Calculations on Fe on Mg's site in MgO [Fm-3m] (charge 0, spin 2, about C2h symmetry, nucleus: Mg with 6 O at 2.09 to 2.10 Å, 4.22 Å from the atom with the most spin, mean of 2 alike) with HSE06 (remark: the isotropic part lacks core polarization) yield a ²⁵Mg isotropic hyperfine coupling constant of -0.43 MHz and an anisotropic ²⁵Mg hyperfine coupling constant b (A∥ = a + 2b) of -0.10 MHz.